Relaxed structures from a DFT study of Sn on Ga's site near the interface of amorphous Al2O3 on amorphous InGa3Zn2O8

They can include metastable forms and reference structures, such as a clean host or a free molecule. Learned potentials proposed many of the starting structures, and made any amorphous part.

A periodic cell (Al104Ga59In20O316SnZn40, charge +1), relaxed in HSE06:
540
Lattice="11 11 0 -11 11 0 0 0 25.3497" pbc="T T T"
Ga -2.627 3.929 0.216
O -3.132 9.369 0.226
O 7.857 9.363 0.21
Ga -2.636 14.933 0.222
O 0.279 9.909 0.284
O 0.27 20.903 0.267
In 2.529 3.905 0.401
In 2.527 14.901 0.405
O -5.38 7.192 0.723
O 5.601 7.201 0.673
Zn -3.461 11.311 0.705
Zn 7.509 11.301 0.679
Zn -7.419 11.688 0.673
Zn 3.593 11.688 0.677
Ga -1.415 9.091 0.921
Ga -5.459 16.246 0.944
Ga 5.54 16.24 0.942
Ga -1.423 20.088 0.911
Ga 3.453 7.343 0.974
Ga 3.432 18.336 0.983
O -2.042 5.485 1.132
O 3.687 5.473 1.113
O -2.058 16.491 1.137
O 3.683 16.469 1.12
In -0.014 6.195 1.226
O 1.525 7.723 1.17
O -5.207 14.193 1.199
O 5.784 14.185 1.196
In -0.029 17.193 1.225
O 1.505 18.72 1.171
O -2.011 2.855 1.593
Zn -0.064 2.884 1.65
O -2.027 13.86 1.605
O 0.342 0.995 1.726
O -7.721 10.121 1.736
O 3.285 10.124 1.744
O 0.341 12.004 1.746
O -8.03 13.313 1.669
O 2.971 13.311 1.675
Zn -0.078 13.889 1.663
Zn -9.564 9.7 1.874
Zn 1.441 9.697 1.89
O -2.02 10.545 2.146
O 8.973 10.543 2.126
O -4.717 11.361 2.196
O 6.267 11.357 2.184
O 0.754 4.486 2.328
O -1.123 7.801 2.314
O 0.733 15.491 2.34
O -1.132 18.8 2.311
Ga -4.955 13.104 2.616
Ga 6.035 13.101 2.612
Zn -2.693 6.426 2.741
O -7.071 7.821 2.747
O 3.937 7.82 2.748
O -5.014 5.511 2.779
O -5.012 16.527 2.776
Zn -2.701 17.412 2.761
O -3.752 8.005 3.097
O 7.246 8.002 3.094
Ga -0.715 11.392 3.137
Ga 10.282 11.39 3.115
Zn -2.329 3.683 3.258
Ga -5.387 7.29 3.301
Ga 5.613 7.298 3.329
Zn -2.323 14.672 3.285
Ga -7.146 9.886 3.444
In 7.28 10.01 3.444
Ga 3.851 9.89 3.454
In -3.712 10.01 3.469
Ga -8.172 13.034 3.452
Ga 2.818 13.028 3.456
O 0.372 9.847 3.589
O 0.369 20.848 3.576
O 0.949 6.741 3.872
Ga -0.293 8.088 3.948
O 7.276 13.452 3.93
O -6.348 13.559 3.857
O 4.647 13.55 3.857
Zn -6.223 15.59 3.903
Zn 4.763 15.588 3.899
O 0.95 17.741 3.884
Ga -0.289 19.088 3.937
O -3.729 13.451 3.954
Ga 1.259 4.835 4.063
O -8.118 11.371 4.125
O 2.867 11.367 4.137
Ga 1.253 15.834 4.074
O -0.994 1.827 4.282
O -2.306 5.251 4.279
Zn 2.799 7.146 4.283
O -1.004 12.838 4.292
O -2.313 16.243 4.306
Zn 2.803 18.146 4.29
O -5.58 9.762 4.38
O 5.421 9.756 4.383
O 1.755 2.966 4.572
O 1.75 13.967 4.574
O 3.101 5.22 4.663
O 3.095 16.218 4.668
O 8.596 10.678 4.933
O -8.043 8.927 5.005
O 2.956 8.923 5.009
O -2.389 10.678 4.959
O -5.86 7.219 5.135
Zn 1.598 10.344 5.112
Zn -9.397 10.352 5.086
O 5.14 7.217 5.152
Ga -2.701 12.52 5.222
Ga 8.302 12.524 5.195
O -0.983 8.024 5.614
Ga -5.519 13.464 5.56
Ga 5.469 13.47 5.559
O -5.098 15.272 5.623
O 5.895 15.273 5.613
O -0.972 19.027 5.607
Zn -0.298 2.927 5.844
O 0.516 4.715 5.801
O 0.513 15.711 5.816
Ga -6.384 8.852 5.947
Zn -0.304 13.921 5.864
Ga 4.611 8.849 5.955
O -4.361 12.17 6.136
O 6.643 12.188 6.131
In -3.203 5.002 6.165
In -3.194 15.983 6.208
Zn 4.809 5.863 6.426
Zn 4.794 16.876 6.415
O -2.253 2.88 6.47
In 2.44 3.893 6.498
O -2.25 13.862 6.511
In 2.433 14.879 6.509
Zn -0.267 6.35 6.568
Zn -0.26 17.351 6.58
In -1.897 9.569 6.699
In 9.074 9.557 6.656
O 0.581 10.305 6.697
O -6.96 13.461 6.731
O 4.037 13.457 6.735
O 0.618 21.336 6.687
O -6.463 10.436 6.977
O 4.525 10.44 6.973
O -3.913 9.174 7.232
O 7.07 9.18 7.223
O -1.83 5.724 7.447
O 1.326 7.069 7.447
Ga -4.7 10.818 7.389
Ga 6.29 10.827 7.366
O 0.959 2.529 7.463
O 0.955 13.496 7.454
O -1.827 16.751 7.474
O 1.32 18.081 7.47
O 3.616 5.099 7.748
O -4.699 5.997 7.658
Zn -9.472 11.661 7.715
O 3.615 16.098 7.739
O -4.694 17.008 7.671
Ga 0.872 19.785 7.744
O -6.777 8.037 7.761
O 4.217 8.043 7.771
Ga 0.858 8.758 7.768
Zn 1.476 11.619 7.764
O 8.841 11.288 8.017
O -2.146 11.253 8.105
O -0.892 8.793 8.424
Ga -6.568 12.931 8.439
Ga 4.418 12.926 8.444
In 8.004 13.239 8.415
O -0.893 19.853 8.39
In -2.967 13.214 8.492
Ga -7.136 9.77 8.645
Ga 3.848 9.783 8.645
Zn 2.868 6.725 8.666
O -4.891 12.172 8.706
O 6.103 12.17 8.694
Zn 2.854 17.712 8.705
In -4.833 7.818 8.764
In 6.167 7.829 8.778
O -8.949 9.485 8.923
O 2.033 9.504 8.923
O -7.858 11.732 8.854
O 3.132 11.729 8.868
Ga 5.414 15.832 8.942
Ga -5.552 15.832 8.964
O -3.909 3.978 9.101
O -3.883 14.984 9.083
Ga 0.338 2.743 9.225
Zn -2.277 5.148 9.206
Ga 0.374 13.757 9.224
Zn -2.218 16.111 9.234
O -1.387 3.22 9.519
O -1.348 14.227 9.541
O -5.517 9.702 9.613
O 5.455 9.7 9.617
O 0.255 0.883 9.67
Ga 9.597 10.966 9.686
O 0.256 11.888 9.701
O -6.547 14.304 9.651
O 4.46 14.296 9.655
Ga -1.419 10.985 9.815
Ga -1.487 18.904 9.834
O -3.22 7.268 9.941
Ga -1.51 7.893 9.876
O 1.596 14.964 9.883
O 1.544 3.932 9.964
O -6.158 6.3 9.967
O 4.912 6.298 10
O -3.218 18.382 9.977
Zn -9.067 11.03 10.321
O -0.945 6.217 10.361
Zn 1.927 11.051 10.358
O -0.949 17.248 10.355
Zn 6.254 11.24 10.55
O 8.204 11.97 10.539
O 2.132 6.934 10.595
Zn -4.724 11.257 10.569
O -2.791 12.051 10.58
O 2.095 17.915 10.665
O -1.14 20.497 10.847
Ga 3.084 3.323 10.872
O -1.221 9.469 10.936
Ga 3.071 14.348 10.855
In 0.759 5.462 11.145
In 0.705 16.418 11.221
O -8.002 9.814 11.335
O 2.985 9.819 11.352
O -8.565 12.714 11.518
O 2.447 12.739 11.533
In -1.994 2.591 11.6
Zn -3.17 6.305 11.731
In -1.838 13.652 11.686
Zn -3.128 17.395 11.736
Ga 4.5 6.367 11.793
Ga 4.436 17.347 11.771
Ga 2.235 8.282 11.88
Ga 2.244 19.292 11.908
O 3.581 4.667 12.053
O -5.681 12.043 12.075
O 5.337 11.995 12.095
O -0.03 14.601 12.095
O -2.796 15.526 12.149
O 3.595 15.644 12.07
O -0.113 3.127 12.179
O -2.793 4.451 12.16
O -4.923 6.882 12.421
O 6.127 6.967 12.448
Zn -7.349 11.196 12.53
Zn 3.668 11.161 12.562
Ga 0.976 1.478 12.749
Ga -1.143 9.066 12.767
O 10.282 11.552 12.83
O -0.697 12.095 12.791
Ga 1.084 12.526 12.824
O -2.511 7.835 12.923
O 0.612 8.215 12.899
O -2.479 19.072 12.941
Sn -1.058 20.498 12.874
O 3.518 7.461 12.975
O 3.52 18.468 12.989
O 0.673 19.401 13.05
O 0.582 5.486 13.2
O 0.632 16.705 13.318
Ga -4.79 12.878 13.408
Ga -4.262 8.232 13.528
O -9.049 11.025 13.511
O 1.958 11.036 13.549
Ga 6.228 12.778 13.462
Ga 6.746 8.3 13.6
O 8.101 13.015 13.602
O -2.949 13.13 13.601
O 6.057 14.599 13.706
O -4.979 14.685 13.685
Al -3.161 4.087 13.85
O -4.414 10.024 13.772
Zn -6.847 15.147 13.785
Al -3.16 15.136 13.832
Zn 4.187 15.114 13.796
Al 0.117 3.918 13.862
O 6.582 10.095 13.874
Al 0.159 15.1 13.87
O 1.377 13.811 14.04
O 1.354 2.665 14.059
Al 0.688 6.938 14.165
O -1.267 10.02 14.327
Al 0.718 18.099 14.328
Ga -1.545 11.962 14.54
O -1.492 3.98 14.628
O -1.468 15.055 14.614
O -3.486 5.602 14.803
Al -7.222 7.502 14.832
Al 3.731 7.49 14.842
O 9.667 10.045 14.761
Ga 9.367 11.936 14.755
O -3.487 16.644 14.808
O 4.226 5.707 15.032
O 4.242 16.708 15.018
O -5.178 7.616 15.109
O 5.795 7.633 15.13
O -7.552 9.308 15.095
O 3.37 9.282 15.121
Al -8.935 10.454 15.148
O -5.446 12.364 15.116
O 2.072 6.738 15.174
O -0.668 7.241 15.211
Al 2.019 10.467 15.199
O 5.487 12.364 15.158
Al -4.489 10.84 15.3
O 2.132 17.82 15.28
Al 6.424 10.855 15.429
O -0.642 18.278 15.396
O 3.326 3.417 15.501
O 3.332 14.443 15.523
Al -5.096 5.802 15.65
Al -2.204 6.475 15.74
Al -5.105 16.811 15.653
Al 1.536 2.485 15.824
O 0.837 4.26 15.809
Al 2.538 5.105 15.841
Al -1.01 8.971 15.761
Al 1.498 13.529 15.819
Al -2.207 17.486 15.775
O -0.454 1.899 15.912
O -2.888 11.368 15.884
O -0.444 12.922 15.851
O 0.86 15.316 15.857
Al 2.565 16.138 15.858
O 7.981 11.445 16.008
O -2.645 8.219 16.095
O 0.643 9.659 16.063
O -8.652 11.928 16.066
O 2.307 11.97 16.06
Al -0.983 19.942 16.148
O 0.792 20.587 16.065
Al -6.159 13.698 16.167
Al 4.813 13.712 16.213
O -2.697 19.181 16.185
Al -1.139 3.568 16.416
Al -1.167 14.558 16.387
O -5.184 9.801 16.517
O -5.138 15.13 16.482
O 5.863 15.138 16.509
O 5.73 9.774 16.593
Al -4.319 8.226 16.742
Al -6.847 9.351 16.737
Al 6.631 8.21 16.801
Al 4.065 9.319 16.785
O -1.931 5.189 16.949
O -2.83 2.889 17.027
O -6.885 7.637 17.01
O 4.036 7.597 16.983
O -2.854 13.864 16.967
O -1.972 16.174 16.961
O -4.216 6.383 17.18
O -4.288 17.367 17.22
Al -3.614 4.438 17.387
Al -3.633 15.414 17.389
Al -2.937 12.195 17.465
O 2.61 5.279 17.583
O 2.884 10.19 17.622
Al 8.008 12.241 17.582
O 2.659 16.305 17.606
O -7.978 10.194 17.67
O 4.375 12.942 17.694
O -6.587 12.951 17.665
O 1.645 2.568 17.758
Al 1.133 9.617 17.819
O 1.621 13.59 17.771
Al 1.293 20.619 17.783
Al -8.202 12.025 17.918
Al 2.737 12.022 17.927
Al 2.899 6.94 18.146
O -0.727 20.115 18.09
O -0.553 3.485 18.209
O 1.471 7.942 18.236
O -0.599 14.478 18.192
Al 2.955 17.97 18.155
O -0.676 9.127 18.282
O -4.362 11.611 18.332
Al 1.289 15.344 18.349
O 1.496 18.956 18.268
Al 1.271 4.33 18.38
O 6.599 11.606 18.405
Al 0.041 1.804 18.524
O -4.046 8.541 18.47
O 6.918 8.519 18.533
O -1.547 11.828 18.491
O 9.478 11.834 18.482
O 0.22 5.738 18.648
O -9.987 11.206 18.571
O 0.979 11.245 18.6
Al 0.009 12.824 18.552
O 0.215 16.732 18.591
Al -1.439 5.072 18.985
Al -3.653 6.842 18.954
Al -0.166 7.455 19.009
Al -1.441 16.06 18.959
Al -3.657 17.819 18.972
Al -0.146 18.427 18.981
O -3.396 4.786 19.105
O -1.914 6.861 19.11
O -3.405 15.786 19.107
O -1.906 17.867 19.097
Al 5.201 12.529 19.243
Al -5.756 12.556 19.214
Al 9.577 10.273 19.338
Al -4.519 10.064 19.391
Al -1.449 10.283 19.399
Al 6.446 10.008 19.52
O 4.731 9.362 19.587
O -6.164 9.35 19.659
O -7.498 11.942 19.669
O 3.456 11.923 19.683
O 3.557 6.767 19.753
O 3.563 17.797 19.779
O 1.996 4.236 20.079
O -4.946 6.439 20.098
O 6.052 6.437 20.134
O -4.937 13.905 20.14
O 6.046 13.899 20.147
O 1.983 15.26 20.075
O 0.595 1.897 20.235
O -2.953 10.088 20.249
O 8.097 10.165 20.228
O 0.563 12.931 20.26
Al -9.888 11.151 20.468
Al 1.067 11.184 20.498
Al -4.768 15.692 20.545
Al 6.233 15.694 20.535
Al -5.99 7.833 20.648
Al 4.969 7.84 20.574
O -8.777 9.745 20.591
O 2.145 9.744 20.601
O -5.194 11.463 20.624
O -1.125 4.694 20.702
O 0.261 7.496 20.727
Al 3.828 10.45 20.683
Al -7.1 10.479 20.677
O 5.766 11.45 20.671
O -1.119 15.701 20.682
O 0.286 18.495 20.691
Al 3.042 5.491 20.833
O -0.492 10.399 20.831
Al 3.041 16.504 20.83
O -0.426 21.309 20.753
Al 1.415 3.023 21.251
Al 1.407 14.05 21.255
O 4.462 4.586 21.398
O 6.35 8.735 21.401
O 4.465 15.605 21.399
Al 1.798 8.161 21.547
Al -4.331 12.808 21.49
Al 6.659 12.806 21.492
Al 0.144 16.822 21.547
Al 1.832 19.152 21.537
Al 0.143 5.817 21.56
O -4.649 8.577 21.626
O 3.686 8.224 21.849
O 1.907 6.261 21.93
O -7.31 8.194 21.888
Al -3.298 9.57 21.909
Al 7.73 9.625 21.877
O 1.9 17.255 21.934
O -3.733 4.884 22.042
O -2.656 13.345 21.978
O 8.334 13.357 21.966
O -3.721 15.869 22.039
Al -2.058 4.208 22.149
Al -2.038 15.208 22.145
O -9.891 11.41 22.261
O 1.099 11.435 22.293
O -8.214 13.434 22.257
O 2.778 13.464 22.263
O 0.538 3.993 22.395
O 0.511 14.999 22.401
O -6.984 10.928 22.486
O 3.977 10.928 22.49
Al -0.283 10.203 22.62
Al -0.268 21.187 22.578
O -1.808 9.061 22.734
Al -6.773 14.373 22.663
Al 4.228 14.393 22.667
O -1.804 20.07 22.702
O -1.119 6.019 22.8
O 7.208 11.126 22.844
O -1.124 17.037 22.771
O -3.804 11.107 22.853
O -5.285 13.443 22.851
O 5.707 13.444 22.854
O 0.91 8.852 23.05
Al -8.422 11.812 23.041
O 0.913 19.838 23.032
Al 2.569 11.842 23.057
Al -4.344 5.78 23.449
O 5.102 6.43 23.37
Al -4.344 16.772 23.434
O -5.915 6.4 23.45
Al -6.699 7.923 23.489
Al 4.285 7.931 23.456
Al -5.53 10.814 23.53
Al 5.463 10.833 23.49
Al -2.471 12.371 23.471
Al 8.545 12.398 23.466
Al -1.664 18.485 23.531
Al -1.663 7.475 23.552
O -1.671 3.735 23.93
O -0.973 11.489 23.894
O 10.039 11.491 23.855
O -1.676 14.77 23.942
O -3.335 7.118 24.04
O -3.343 18.133 23.992
Al 0.093 3.975 24.06
O 5.493 9.152 24.06
Al 0.087 14.979 24.071
O -5.532 9.154 24.15
O -6.884 14.488 24.418
O 4.114 14.484 24.424
O -8.035 8.035 24.636
O 2.974 8.043 24.625
O -8.848 11.549 24.69
O 2.153 11.57 24.709
O -4.296 4.592 24.831
Al 1.136 8.408 24.784
Al -5.235 13.59 24.773
Al 5.767 13.589 24.771
O -4.305 15.606 24.829
Al 1.13 19.4 24.775
O -5.828 11.866 24.91
O 5.181 11.854 24.901
O -3.418 12.917 24.871
O 7.583 12.916 24.868
O 0.973 5.157 25.004
O -0.647 7.716 24.989
Al 6.65 8.201 25.023
O 0.972 16.16 25.01
O -0.66 18.715 24.976
O 0.573 2.602 25.062
Al -4.342 8.197 25.063
O 0.563 13.608 25.076
Al 0.443 0.759 25.211
Al 0.443 11.767 25.233
